| crystal | space group | case | functional | remark | result |
|---|---|---|---|---|---|
| adsorbate-free Mo(110) surface | - | ordered monolayer of the amine C6H7N (R-NH2 → RNH2*, R = phenyl), 3.58 molecules per square nanometre, with 1 in the computational cell | optB88-vdW on rev-vdW-DF2 geometries | this kind of calculation missed its lab check; such changes were mostly too negative; noisy by about 0.05 eV | work function shift ΔΦ on coating -1.70 eV |
| a-InGaZnO4 (cooling rate 270 K/ps) | - | O atom (bonded to 1 In and 2 Ga; 2.65 Å from the defect) at an O vacancy holding two H (charge 0; as two H on metals; the missing O was bonded to 1 In, 1 Ga and 2 Zn; nearest metals Ga at 1.8 Å, Zn at 2.0 Å, In at 2.2 Å, Zn at 2.3 Å and In at 3.6 Å) | LAK on r2SCAN geometries | such values missed their lab check; a learned potential made the glass | nuclear quadrupole coupling constant C_Q of ¹⁷O 5.89 MHz |
| gas-phase reaction Rh(OAc)3 → Rh(OAc)2 + OAc | - | - | ωB97M-V//PBE0-D3(BJ) | not checked against measurements | reaction enthalpy for bond cleavage at 298 K 297.1 kJ/mol; ΔrG (298 K, 1 bar) 237 kJ/mol; ΔrG (500 K, 1 bar) 196 kJ/mol; ΔrG (700 K, 1 bar) 155 kJ/mol |
| MFM capacitor at V = 0 (film: Pca21 Hf0.5Zr0.5O2 (001), both electrodes: W (110)) | - | 8 cation planes thick, ordered alloy, at +1% biaxial strain, bcc W strained to fit the film, abrupt single-domain model, polarization counted from cubic fluorite, planes counted from the interface that the polarization points away from | r2SCAN+rVV10 | not checked against measurements | N(EF) in cation plane 7 0.0093 per eV per cation; N(EF) in cation plane 8 0.23 per eV per cation |
| adsorbate-free Pt(111) | - | one impact of a neutral 4 eV Xe atom, projectile launched 45° from the normal, aimed to miss one top-layer platinum atom by 1.30 Å and another by 0.93 Å, 0 K substrate, depths taken from the highest host atom, negative above it | r2SCAN molecular dynamics | one trajectory, not a mean | kinetic energy of the target slab 436.2 fs into the simulation 0.76 eV; kinetic energy of the target slab 478.2 fs into the simulation 0.49 eV |
| amorphous SiO2 with a surface Si-CH3 density of 4.1 nm⁻² | - | etch step (*O)2Si(CH3)2 + HF(g) + HF(g) → (*O)SiF(CH3)2 + *OH + HF(g) (HF breaking the Si-O back bond, with a second HF as the proton's relay), cleavage of the 1.65 Å bond of the Si initially coordinated by O at 1.64 and 1.65 Å and C at 1.84 and 1.85 Å, cell area 1.45 nm² | HSE06-D3(BJ)//r2SCAN+rVV10 with a CCSD(T) cluster correction | not checked against measurements; may include the release of crowding strain; one patch of a glass that a learned potential made; one site of one small amorphous model | reaction energy ΔEr (free reactants → free products) -0.61 eV; energy change on forming the adsorbed products from the separated reactants -0.74 eV |
| Ta(110) (clean surface) | - | reaction HfCl4 → HfCl2* + Cl* + Cl* (in which further bonds part too), supercell area 1.23 nm², p_gas = 10 Pa | transition-state theory on rev-vdW-DF2//r2SCAN+rVV10 | this method missed its lab check on sticking probabilities; a higher saddle may lie on the way; other bonds change too | decadic logarithm of the reverse reaction rate constant, k in s⁻¹, at 250 °C 10.1 |
| non-crystalline In–Ga–Zn oxide with [In]:[Ga]:[Zn] = 1:1:2 | - | O atom (of those within 4 Å) whose 1s level changes most at an O vacancy (charge 0) | r2SCAN with half a core hole | such values missed their lab check; a learned potential made the glass; some sites may ionize in a larger cell; some sites aren't minima in HSE06; some sites include a lasting rearrangement of the glass | shift of the intensity-weighted mean energy of the oxygen K-edge absorption from the same atom's defect-free value, averaged across 16 sites -0.07 eV; shift in the centre of gravity of the O K-edge absorption with respect to the same atom in the absence of the defect, minimum across 16 sites -0.40 eV; O K-edge XANES centroid shift vs. the same atom without the defect (max of 16 sites) 0.66 eV; O K-edge XAS centroid shift std. dev. (1σ, 16 sites) 0.24 eV |
| the gas-phase dissociative electron attachment e⁻ + Hf(OEt)4 → Hf(OEt)3⁻ + OEt | - | - | PBE0-D3(BJ)//ωB97X-D3(BJ) | not checked against measurements; a structure keeps a stray imaginary mode | 0 K thermochemical threshold energy 4.59 eV |
| TiN(111) with θ(O) = 1 at the next N sites and θ(H) = 1/3 on top of the O | - | reaction O-H* + MoOF4 → O-MoOF3* + HF, 0.93 nm² supercell | RPBE//r2SCAN+rVV10 | r2SCAN+rVV10 missed its lab check on barriers | transition-state energy referenced to the reactants at infinite separation 0.13 eV |
| isolated system of two neutral lanthanum atoms | - | lowest-energy state found, separate α and β spatial orbitals | scalar-relativistic r2SCAN | - | N↑ − N↓ at 0.35 Å separation 2; N↑ − N↓ at 0.4 Å separation 4; N↑ − N↓ at 0.45 Å separation 0.00; N↑ − N↓ at 0.5 Å separation 0.00; N↑ − N↓ at 0.6 Å separation 0.00; N↑ − N↓ at 0.7 Å separation 2 |
| gas-phase negative ion formation via e⁻ + YBr2(NH2) → YBr(NH2)⁻ + Br | - | - | PBE0-D3(BJ)//ωB97X-D3(BJ) | not checked against measurements | 0 K thermochemical threshold energy 3.68 eV |
| 4H-CSi | - | Co on the Si site (CoSi), h configuration on the Si sublattice, M(q = 0) = 1 μ_B, M(q = -1) = 2 μ_B, with the q = -1 state metastable | DD-r2SCAN + one-dimensional multiphonon theory with HSE06 coupling | from an extrapolated curve; other routes probably dominate; such values missed their lab check badly, and real capture can be far faster | direct MPE hole capture cross section at room temperature (initial charge -1) 7.4e-19 cm² |
| wurtzite AlN | P63mc | interstitial Ni, charge +2, 2 unpaired electrons, no free-carrier scattering, 1e20 defects/cm³ | HSE06 (partly with r2SCAN force constants) + T-matrix and Boltzmann transport | the same calculation in r2SCAN missed its lab check on dopants that give free carriers; the defect's scattering is probably a little low; leaves out scattering by the defect's spin or reorientation | lattice thermal conductivity perpendicular to the c axis at room temperature 157 W m⁻¹ K⁻¹; c-axis lattice thermal conductivity κL at room temperature 146 W m⁻¹ K⁻¹ |
| Si27C18O45H54 model of organosilicate glass (SiCOH) with a methyl-to-silicon ratio of 2:3 | - | reaction Si-CH3 + H2 → Si-H + CH4 of one molecule with one Si-CH3 bond, at a typical Si–C linkage of 1.84 Å, target Si bonded to 3 O and 1 C, leaving C to 3 H and 1 Si, with Si–C–X angles of 110°, 110° and 111° | r2SCAN+rVV10 | not checked against measurements; the glass is a bond-switching model | energy of the molecular precursor state relative to the gas-phase molecule plus the empty glass -0.11 eV |
| bare monoclinic ZrO2(-111) | - | surface O atom (bonded to 2 Zr, and to C of the adsorbate; 0.1 Å above the adsorbate-free surface's top heavy atom) beside intact adsorbed Mo(CO)6, coverage 0.75 per nm² | r2SCAN+rVV10 | - | minimum bond distance r_min(O–Zr) 2.14 angstrom; length of the longest oxygen–zirconium bond 2.32 angstrom; O–C bond length to the adsorbate 1.32 angstrom |